A (02-21)-oriented surface of Hg (quicksilver) (R-3m, No. 166) was studied in r2SCAN, where its workfunction equals 4.32 eV. As measured, Hg (solid, R-3m) has a work function of 4.49 eV (83 to 234 K, photoelectric threshold). A (10-10)-oriented surface of Hf3O (R-3c, No. 167) was studied in r2SCAN, where its workfunction equals 3.20 eV. The (8-3-52) surface of ScTi6Ru7 (R-3) was studied in r2SCAN, where its workfunction equals 3.67 eV. A (110)-oriented surface of CoLaGe2 (Cmcm, No. 63) was studied in r2SCAN, where its workfunction equals 3.03 eV. Within r2SCAN, the (211) surface of A15 Mo3Sn (Pm-3n) is found to have a workfunction of 4.30 eV. The (0001) surface of Zr19N20 (R-3m) was studied in r2SCAN, where its workfunction equals 6.64 eV. A (11-20)-oriented surface of Mo2PtN3 (P-6m2, No. 187) was studied in r2SCAN, where its workfunction equals 4.24 eV. A (201)-oriented surface of Ni4SmSi (Cmmm, No. 65) (spin polarization neglected) was studied in r2SCAN, where its workfunction equals 4.07 eV. A (001)-oriented surface of Pt2CsSi2 (Fmmm, No. 69) was studied in r2SCAN, where its workfunction equals 1.11 eV. Within r2SCAN, a (010)-oriented surface of Y4RbGe5 (Cmcm, No. 63) is found to have a workfunction of 1.84 eV. Within r2SCAN, a (221)-oriented surface of L12 Rh3V is found to have a workfunction of 4.62 eV. Within r2SCAN, the (110) surface of L12 Pt3In (Pm-3m) is found to have a workfunction of 4.71 eV.